Crystal  Case  Functional  Remark  Mass-weighted atomic displacement between the relaxed -1 and -2 charge states [amu^½ Å]  Maximum atomic displacement between charge states -1 and -2 [Å]
m-HfO₂  Fᵢ-Hᵢ pair, total magnetization (μB): 1 for q = -1, 0 for q = -2, metastable minimum for q = -1  HSE06  one charge is never the lowest (negative U); the pair isn't bound at some charges  3.39  0.43